Formula; Symmetry; Functional; Result
Fe4OF7; P21; hybrid DFT (HSE06); calculated bandgap energy 1.72 eV
ordered Sr0.5Ca1.5Cu; C2/m, monoclinic; DFT (r2SCAN); enthalpy of formation -0.06 eV per atom